Calculated properties

r²SCAN gives carbon-doped AlAs (F-43m) with a dopant concentration of 6.8×10²⁰ atoms/cm³ (3.12% of the aluminum replaced) (periodic charge-neutral doping, pristine r2SCAN lattice constants) (remark: not checked against measurements) a mean linear lattice strain if the cell were freed of -0.452 %, a linear lattice strain per dopant density of -6.62 Å³ and a calculated change in the band gap from the dopants' lattice strain alone of -0.020 eV.
r²SCAN gives InGaZnO4 (R3m) doped with tin to 4.9×10²⁰ atoms/cm³ (4% of the zinc sites) (crystal with separate Ga and Zn layers, periodically repeated neutral dopants, lattice parameters fixed at the undoped r2SCAN values) (remark: not checked against measurements) a mean linear lattice strain if the cell were freed of 0.235 %, a lattice strain along c if the cell were freed of 0.320 %, a lattice strain perpendicular to c if the cell were freed of 0.193 %, a linear lattice strain per dopant density of 4.79 Å³ and a calculated change in the band gap from the dopants' lattice strain alone of -0.029 eV.